First-principles data

The (100) surface of InGa2As2Sb (I-4m2) (8.4 Å film) was studied in DFT-LDA, where its calculated energy gap equals 0.60 eV.
The point defect Sc_Au in fluorite-type purple plague (1 in every 16 substituted) was studied in DFT (PBEsol) (remark: doubtful), where its substitutional energy equals 2.52 eV.
Within LC-ωPBE, Ba substituting for K in KTlCl2 (R3m) (1 in 7) is found to have a calculated energy gap between occupied and unoccupied states of 5.349 eV, a M_tot per cell of 1 μB and a largest local spin magnetic moment μ_spin of 0.123 μB.
The (110) surface of PbBrI (Pnma) (10.0 Å film) was studied in r2SCAN+rVV10, where its EA equals 3.30 eV.
Within r2SCAN+rVV10, rhombohedral Ta₂VFe₃ (R-3m, #166) (remark: doubtful) is found to have an average DOS within approximately ±0.4 eV of the Fermi level of 0.816 states/eV per atom, a spin polarization near EF of 15.23 % and a largest local spin magnetic moment μ_spin of 2.269 μB.
Within DFT (PBEsol), a neutral Ag vacancy in BaAg2Al2 (I4/mmm) (25-atom cell, from the pure elements) is found to have a formation enthalpy of 0.98 eV.
Within HSE06 hybrid DFT, the point defect Sn_Si (site 1 of 3) in rhombohedral PtNi₂Si₃ (R3m, #160) (1 in every 12 substituted) is found to have an average DOS within approximately ±0.4 eV of the Fermi level of 0.309 states/eV per atom.
Ru substituting for Mo in Ti4MoC4N (R-3m) (1 in 4) was studied in HSE06 hybrid DFT (remark: doubtful: the cell isn't fully relaxed), where its average DOS within approximately ±0.4 eV of the Fermi level equals 0.202 states/eV per atom.
orthorhombic cadmium selenide(100) (Pmmn, #59) (8.6 Å thick film) was studied in r2SCAN meta-GGA, where its EA equals 4.26 eV. Measurements on CdSe (P63mc) find an electron affinity of 4.95 eV (approximate value).
Within DFT (PBEsol), hexagonal ZrMoN₂ (P-6m2, #187) is found to have an average DOS within approximately ±0.4 eV of the Fermi level of 0.419 states/eV per atom.
Within r2SCAN meta-GGA, orthorhombic CdSn₇O₈ (Pmm2, #25) (remark: doubtful: it includes the strain energy of another functional's geometry) is found to have a ΔHf of -1.31 eV/atom.
tetragonal WMo₂Cr(110) (P4mm, #99) (4.3 Å thick film) was studied in DFT (PBEsol), where its work function φ equals 4.61 eV.
The point defect Ni_Al (site 1 of 3) in monoclinic Al₃B₃P₄As₂ (Cm, #8) (1 in every 6 substituted) was studied in HSE06 hybrid DFT, where its calculated energy gap between occupied and unoccupied states equals 0.000 eV.
The neutral point defect V_Ga in monoclinic InGaAlSb₃ (Cm, #8) (calculated in a cell of 36 atoms) was studied in DFT-LDA, where its calculated energy gap between occupied and unoccupied states equals 0.000 eV.
Within DFT (PBEsol), a thin film exposing the (11-20) face of ScPdSi (~11 Å thick, indexed on the ordered crystal's axes, outermost Pd replaced by Ni) is found to have an average DOS within approximately ±0.2 eV of the Fermi level of 0.556 states/eV per atom.
orthorhombic TaRhGe(010) (Pnma, #62) (7.7 Å thick film) was studied in r2SCAN meta-GGA, where its average DOS within approximately ±0.2 eV of the Fermi level equals 0.721 states/eV per atom.